Simulation summary

rubidium cadmium fluoride (Rb2CdF4) (I4/mmm, tetragonal) | PBEsol+D3 | stiffness matrix element C13: 28.95 GPa | stiffness matrix element C33: 82.46 GPa | stiffness matrix element C44: 14.32 GPa | Hill-averaged Poisson ratio: 0.311 | longitudinal acoustic velocity (polycrystalline average): 4.071 km s⁻¹ | polycrystalline transverse sound velocity: 2.132 km s⁻¹
Sc4FeBi intermetallic (C2/c, monoclinic), (001) slab, t_film = 10.3 Å | DFT (PBEsol) | vacuum work function: 3.27 eV
L12 GeNi3 | DFT (LDA) | DOS within ~0.4 eV of E_F: 0.703 states/eV per atom
titanium tungsten molybdenum carbide (Ti2WMoC4) (R3m, rhombohedral) | PET-OMat-S (machine-learned potential) | modulus of rigidity (Hill average): 163.4 GPa | VRH Young's modulus: 413.7 GPa | stiffness matrix element C11: 519.8 GPa | stiffness matrix element C12: 160.6 GPa | stiffness matrix element C13: 198.7 GPa | stiffness matrix element C33: 492.8 GPa
sodium lithium ruthenium oxide (Na4LiRuO4) (C2, monoclinic) | hybrid DFT (HSE06) | magnetization M: 0.30 μB per atom
CsKMgPb intermetallic (P21/m, monoclinic) | DFT (PBEsol) | E_f: -0.14 eV/atom
VPd intermetallic, (001)-oriented slab, t ≈ 12 Å, outermost Pd atoms replaced with Ag | DFT (r2SCAN) | vacuum work function: 4.23 eV
AlO3Si, (10-10)-oriented slab, ca. 8 Å thick, in the ordered crystal's own setting, outermost O sites occupied by Se | DFT (PBEsol) | E_vac − E_CBM: 2.74 eV
Ca2Au6Sb (P-3m1) | DFT (r2SCAN) | atomic volume: 21.8 A^3/atom
FrGaSSe (100) surface (P-1, triclinic), t_film = 11.1 Å | HLE16 | ionisation energy: 6.17 eV
Sn3Ge2Si7 (Cm) | MS-B86bl (remark: doubtful: the average over energy may be far from the value at the Fermi level itself, and can even change the other way) | DOS within ~0.4 eV of E_F: 0.088 states/eV per atom
CCrN4Ti4 (R3m, rhombohedral), neutral C interstitial (C(i)), supercell of 40 atoms | hybrid DFT (HSE06) (remark: doubtful) | total spin moment per cell: 9.273 μB
Zr4InGeN2 (P-6m2), (11-20) surface, 8.1 Å film | WC | DOS within ~0.2 eV of E_F: 0.554 states/eV per atom
Ti4MoN4 (I4/m) | DFT (PBEsol) | stiffness matrix element C33: 582.9 GPa | stiffness matrix element C44: 146.8 GPa | Hill-averaged Poisson ratio: 0.234 | longitudinal acoustic velocity (polycrystalline average): 9.112 km s⁻¹ | polycrystalline transverse sound velocity: 5.370 km s⁻¹ | Debye temperature from elastic constants: 817.0 K
FePtCu2 (I-4m2), Ag substituting for Pt, 1 in 8 | vdW-DF-C09 | DOS within ~0.4 eV of E_F: 0.729 states/eV per atom | spin polarization P close to the Fermi level: -59.57 % | total spin moment per cell: 26.55 μB | largest local magnetic moment (spin contribution): 2.994 μB
cesium potassium sulfide (Cs3KS2) (P-4m2, tetragonal), neutral Cs vacancy (V(Cs)) (site 1 of 3), 24-atom supercell, referenced to the pure elements | DFT (r2SCAN) | E_f: 2.68 eV
tungsten molybdenum vanadium telluride (WMo2VTe8) (P3m1, trigonal), neutral Te vacancy (Vac(Te)) (site 2 of 8), supercell of 36 atoms | HSEsol | computed largest energy gap near the Fermi level: 0.385 eV | computed electronic gap between occupied and empty levels: 0.385 eV | total spin moment per cell: 5 μB | largest local magnetic moment (spin contribution): 1.435 μB
NiAs-type AlP | r2SCAN+D4 | computed E_g: 0.00 eV; vs observed: AlP (F-43m): band gap = 2.45 eV (300 K)
CaTaNbRu3 intermetallic (I4/mmm, tetragonal) | SevenNet-l3i5 (machine-learned potential) | B_0: 130 GPa
Pd3Au2In2Sn intermetallic (R3m, rhombohedral), (11-20) slab, t_film = 8.8 Å | DFT (PBEsol) | vacuum work function: 4.46 eV
CuZr2Sb3 (P-4m2), As substituting for Sb (8-fold site), 1 in 12 | SevenNet-l3i5 (machine-learned potential) | substitution energy: -0.30 eV
iridium silicide (Ir2Si) (Pnma, orthorhombic), substitutional Ga on the Si site (Ga(Si)), substitution level 1/8 | hybrid DFT (HSE06) | substitution energy: 0.85 eV
lanthanum copper oxide (La2Cu2O5) (P42/m, tetragonal), substitutional Hf on the La site (Hf(La)), substitution level 1/8 | DFT (PBEsol) | DOS within ~0.4 eV of E_F: 0.365 states/eV per atom
strontium rhodium silver antimonide (Sr2Rh4AgSb3) (P-4m2, tetragonal), substitutional Pd on the Rh site (Pd(Rh)) (site 1 of 3), substitution level 1/16 | DFT (PBEsol) | DOS within ~0.4 eV of E_F: 0.636 states/eV per atom